Computed values

Compound & Symmetry & Case & Method & Remark & Result \\
\hline
(010) AgAlCdTe$_3$ surface & Cm & - & the study of adsorption in HSE06 (starting from r²SCAN+rVV10's structures) & - & hybrid-DFT (HSE06) adsorption energy for *O 1.03 eV; hybrid-DFT (HSE06) adsorption energy for *S 0.32 eV; E$_{ads}$(O) − E$_{ads}$(S) (HSE06) 0.71 eV \\
HfB & Cmcm & (010) surface & r²SCAN & - & surface energy 1.92 J/m² \\
hexagonal Cs2NaFeF6 & R-3m & (02-21) surface & r²SCAN+U & - & surface energy 0.41 J/m² \\
Er$_3$InS$_6$ & Pnnm & - & the study of doping limits (r²SCAN, against HSE06's band edges) & - & upper limit of the Fermi level under n-type doping, measured down from the CBM -0.032 eV; VBM-referenced Fermi energy at the hole-doping limit 0.03 eV \\
9R-BaMnO$_3$ & - & - & r²SCAN & - & ΔE$_f$ -2.62 eV/atom \\
MgMnGe & P4/nmm & - & r²SCAN & - & incompressibility 68 GPa \\
Be$_2$GeP$_4$Pb & I$\bar{4}$ & - & DD-r²SCANH with spin-orbit coupling & - & DD-r²SCANH E$_g$(min. direct) − E$_g$(fundamental) 0.56 eV \\
MgIn2N2 & R-3m & - & HSE & - & ΔE$_f$ -0.19 eV/atom \\
Ta2Pt3Se8 & Pbam & Se vacancy & the study of a defect (r²SCAN+rVV10, against HSE06's band edges) & - & defect formation energy for a midgap Fermi level, minimized over the allowed atomic chemical potentials 1.75 eV \\
Th3P4-type As$_4$Th$_3$ & - & - & r²SCAN+rVV10 & - & shear modulus 58 GPa; Young's modulus (Y) 146 GPa \\
(011) HfMoTc surface & Imma & - & r²SCAN & - & surface energy 2.93 J/m² \\
Mg8V5O16 & P-1 & - & r²SCAN & - & crystal density 4.00 g/cc; E$_{hull}$ (compound itself excluded from the hull) 59 meV/atom; energy of cohesion 5.63 eV/atom \\
Na$_2$O$_6$SiTe & R3 & - & r²SCAN & - & crystal density 4.35 g/cc; E$_{hull}$ (compound itself excluded from the hull) 24 meV/atom; energy of cohesion 4.59 eV/atom \\
BiMg$_2$O$_4$ & P222$_1$ & - & HSE06 with spin-orbit coupling & - & calculated E$_g$ 1.40 eV \\
GaITe & Pnma & - & r²SCAN+rVV10 & - & calculated E$_g$ 1.80 eV \\
Fe6Ga2N & P4/mmm & - & r²SCAN & - & ΔE$_f$ -0.11 eV/atom \\
RaY2O2(105) surface & I4/mmm & - & r²SCAN+rVV10 & perhaps lowered by a distortion & surface energy 0.65 J/m² \\
(210) AuBa surface & Pnma & - & r²SCAN & - & workfunction 2.37 eV \\
Nd3Au3Sb4 & I-43d & (100) surface & r²SCAN & - & r²SCAN adsorption energy E$_{ads}$ of molecularly adsorbed CH$_4$ -0.32 eV \\
In$_3$O$_2$Y$_6$ & I4/mmm & - & r²SCAN & - & ΔE$_f$ -1.49 eV/atom \\
LaCoGeN & P4/nmm & (001) surface & PET-MAD & - & adsorption energy of intact H$_2$ from a machine-learned potential, with geometries optimized by the same potential -0.07 eV \\
(100) AsRuTe surface & P2$_1$/c & - & r²SCAN+rVV10 & - & surface energy 1.11 J/m² \\
Ba2CaMoO6 & Fm-3m & - & r²SCAN+rVV10 & - & crystal density 5.76 g/cc; E$_{hull}$ (compound itself excluded from the hull) -49 meV/atom; energy of cohesion 5.99 eV/atom \\
S$_3$V & P$\bar{1}$ & spin-paired calculation & r²SCAN+rVV10 & - & calculated minimum vertical gap between the valence and conduction bands 0.56 eV \\